First-principles data

crystal, case, functional, remark, lower limit of log10(uptake rate on TiN(100) / uptake rate on SiO₂) at 150 °C, lower limit of log10(uptake rate on TiN(100) / uptake rate on SiO₂) at 250 °C, lower limit of log10(uptake rate on TiN(100) / uptake rate on SiO₂) at 350 °C, log10(r_TiN(100)/r_SiO₂) upper bound (150 °C), log10(r_TiN(100)/r_SiO₂) upper bound (250 °C), log10(r_TiN(100)/r_SiO₂) upper bound (350 °C)
clean TiN(100) vs. a-SiO₂ with 4.1 OH/nm², "initial uptake of tricarbonyl(trimethylenemethane)ruthenium after the inhibitor hexanethiol (100 Pa; a layer with a one-molecule gap in each cell wherever it stays), at 10 Pa precursor", transition-state theory on r2SCAN+rVV10 (no better than guessing on published processes), "this method missed its lab check on sticking probabilities; first steps on ideal surfaces, not a film's selectivity; one patch of a glass that a learned potential made; the limits are for a further step that takes 1 s or no time; the reference surface relaxed to a lower form; the slab has a lower form; this approach missed its lab check on selectivity; uptake on TiN(100) is rough", -27.6, -22.5, -19.0, -19.5, -14.4, -10.2